According to PBE+D3(BJ), Al4Te2SeS (space group P3m1) (+0.8% biaxial strain in the (0001) plane) has an out-of-plane strain ε⊥ for the (0001) orientation of -0.565 %. At the DFT (PBEsol) level, GaP (gallium phosphide) (space group R-3m) (+3.6% biaxial strain in the (0001) plane) shows an out-of-plane strain ε⊥ for the (0001) orientation of -1.050 %. According to DFT (PBEsol), YInGa2O6 (yttrium indium gallium oxide) (space group P-3m1) (+1.5% biaxial strain in the (0001) plane) has an out-of-plane strain ε⊥ for the (0001) orientation of -1.655 %. According to DFT (PBEsol), Sr2BN2Br (space group R-3m) (-1% biaxial strain in the (0001) plane) has an out-of-plane strain ε⊥ for the (0001) orientation of 0.839 %. According to PBE+D3(BJ), ordered HfS1.2Se0.8 (space group P3m1) (+1% biaxial strain in the (0001) plane) has an out-of-plane strain ε⊥ for the (0001) orientation of -0.408 %. At the DFT (PBEsol) level, NaBiS2 (space group R-3m) (+2.25% biaxial strain in the (0001) plane) shows an out-of-plane strain ε⊥ for the (0001) orientation of -1.996 %. At the DFT (PBEsol) level, ordered Ta0.5Nb0.5C (space group P-6) (-1.2% biaxial strain in the (0001) plane) shows an out-of-plane strain ε⊥ for the (0001) orientation of 0.926 %. According to DFT (PBE), BaSr2MgGe2O8 (space group P-3m1) (-3% biaxial strain in the (0001) plane) has an out-of-plane strain ε⊥ for the (0001) orientation of 1.116 %. At the DFT (PBE) level, Fe2Co7Ni (space group P3m1) (+4.5% biaxial strain in the (0001) plane) shows an out-of-plane strain ε⊥ for the (0001) orientation of -3.003 %. At the DFT (PBEsol) level, NiAs-type TiAs (space group P63/mmc) (+0.8% biaxial strain in the (0001) plane) shows an out-of-plane strain ε⊥ for the (0001) orientation of -0.792 %. At the r2SCAN meta-GGA level, IrRhPt6 intermetallic (space group P-6m2) (-1.2% biaxial strain in the (0001) plane) shows an out-of-plane strain ε⊥ for the (0001) orientation of 1.207 %. According to PBE+D3(BJ), Bi3Te2Se (space group P3m1) (+0.5% biaxial strain in the (0001) plane) has an out-of-plane strain ε⊥ for the (0001) orientation of -0.577 %.